orthorhombic YCoGe₂ (Cmcm)
functional: DFT (r2SCAN)
remark: not checked against measurements
(ħω_p,a)²: 24.9 eV²
b-axis Drude plasma energy squared: 7.88 eV²
ħ²ω_p² (Drude, E ∥ c): 32.2 eV²

orthorhombic CaAg₂ (Imma)
functional: DFT (PBEsol)
remark: not checked against measurements
(ħω_p,a)²: 33.7 eV²
b-axis Drude plasma energy squared: 22.4 eV²
ħ²ω_p² (Drude, E ∥ c): 24.7 eV²

orthorhombic CaAu₂ (Imma)
functional: RPBE
remark: not checked against measurements
(ħω_p,a)²: 33.5 eV²
b-axis Drude plasma energy squared: 19.3 eV²
ħ²ω_p² (Drude, E ∥ c): 28.6 eV²